Simulation summary

According to r²SCAN, HgNi4B4 in Pmmn, #59 has a net magnetic moment μ of 0.00 μB/atom.